{"formula": "Al3As2Sb", "sg": "P3m1, trigonal", "xc": "PET-OMAD-S (machine-learned potential)", "formation energy per atom [eV/atom]": -0.3}
{"formula": "rhombohedral antimony", "xc": "MS2", "remark": "doubtful", "electronic density of states near the Fermi level (within about 0.2 eV) [states/eV per atom]": 0.090}
{"formula": "cesium rubidium fluoride (Cs3RbF4)", "sg": "Cmmm, orthorhombic", "case": "+1.5% [100] uniaxial strain", "xc": "AM05", "calculated bandgap [eV]": 5.3}
{"formula": "barium strontium oxide (Ba2SrO3)", "sg": "P-3m1, trigonal", "case": "pressure: 1 GPa", "xc": "PBEsol", "atomic volume [Å³/atom]": 19}
{"formula": "tin dioxide", "sg": "P21/c, monoclinic", "case": "at the lattice parameters of TiO2", "xc": "mBJ", "calculated bandgap [eV]": 3.9, "measured": "SnO2 (P42/mnm): band gap = 3.6 eV (n-type)"}
{"formula": "Cs2Ga2Br3F3", "sg": "R3m", "xc": "WC", "CBM effective mass [mₑ]": 0.58}
{"formula": "intermetallic TiW", "sg": "Pm-3m, cubic", "xc": "PBE", "lattice constant a [Å]": 3.178, "crystallographic density Dx [g cm⁻³]": 11.99, "average nearest-neighbor distance ⟨dNN⟩ [Å]": 2.752, "min. W–1NN distance [Å]": 2.752, "longest W–X distance (X = first-shell neighbor) [Å]": 2.752}
{"formula": "CdZn4SSe4", "sg": "R3m, rhombohedral", "case": "+1.5% [0001] uniaxial strain", "xc": "PBE", "avg. transverse strain εT [%]": -0.375}
{"formula": "Ti2P4Te", "sg": "P-6m2", "xc": "PBEsol", "electronic density of states near the Fermi level (within about 0.2 eV) [states/eV per atom]": 0.516}
{"formula": "thiospinel CuTi2S4", "sg": "Fd-3m", "case": "-2% biaxial strain in the (001) plane", "xc": "PBE", "remark": "doubtful", "electronic density of states near the Fermi level (within about 0.4 eV) [states/eV per atom]": 0.471}
{"formula": "YInSiGeO7", "sg": "P1, triclinic", "xc": "B3LYP", "calculated bandgap [eV]": 5.1}
{"formula": "MoGeSi", "sg": "I4mm, tetragonal", "case": "uniaxially strained by +4.5% along [110], zero transverse strain", "xc": "LDA", "average Fermi velocity [10⁵ m/s]": 3.850}
{"formula": "intermetallic TiNbRu2", "sg": "Fm-3m, cubic", "xc": "PET-OMAD-S (machine-learned potential)", "B0 [GPa]": 225}
{"formula": "cubic calcium zirconate", "case": "pressure: 2.5 GPa", "xc": "PBEsol", "longitudinal wave velocity of the polycrystalline aggregate [km s⁻¹]": 8.232, "transverse elastic wave velocity in the polycrystal [km s⁻¹]": 4.531, "ΘD (elastic) [K]": 630.0}
{"formula": "LiNbO3-type magnesium metastannate", "case": "-3% [0001] uniaxial strain", "xc": "PBEsol", "lowest q = 0 optical phonon frequency ν_opt (minus sign if imaginary) [cm⁻¹]": 192.0}
{"formula": "Ga5Al5C6N2", "sg": "P3m1", "xc": "AM05", "calculated bandgap [eV]": 0.6}